DFT results

Crystal	System	Theory	Remark	Substitution energy [eV]
cinnabar HgTe	Se replacing Te, site fraction 1/12	PBEsol	doubtful: it includes the strain energy of another functional's geometry	-0.15